Simulation summary

cluster of 4 W atoms on the bare AlN(10-10) surface, minimum-energy configuration found, non-reacted with the surface / rev-vdW-DF2 (remark: the same calculation in r2SCAN+rVV10 missed its lab check) / average adatom–adatom binding energy per atom of the cluster, isolated-adatom reference (positive = attractive) 2.16 eV / reaction energy for cluster(N) → cluster(N−1) + isolated adatom, all adsorbed 2.56 eV / energy per atom relative to the bulk metal 2.83 eV / binding energy per atom relative to free atoms (positive = bound) 5.91 eV / E_frag (2 + 2 atoms, fragments adsorbed) 2.08 eV
cluster of 6 Ta atoms on adsorbate-free Si(100) in the p(2×2) buckled-dimer reconstruction, minimum-energy configuration found, non-reacted with the surface / rev-vdW-DF2 (remark: the same calculation in r2SCAN+rVV10 missed its lab check; may include a change of the surface itself; an atom lies within the surface; a larger cell may hold a lower, longer shape; rests on an intact structure that is metastable against reacting with the surface; the flat form isn't level) / average adatom–adatom binding energy per atom of the cluster, isolated-adatom reference (positive = attractive) 0.62 eV / reaction energy for cluster(N) → cluster(N−1) + isolated adatom, all adsorbed 1.45 eV